DFT results

ZrHfO<sub>2</sub>Se<sub>2</sub> (Pmm2), at 4 GPa by PBEsol → lattice parameter along the a axis 3.890 Å, lattice parameter b 3.899 Å, lattice parameter c 7.446 Å, theoretical density 6.758 g/cm3, mean nearest-neighbour distance 2.197 Å, minimum first-shell coordination distance d<sub>min</sub> of Hf 1.959 Å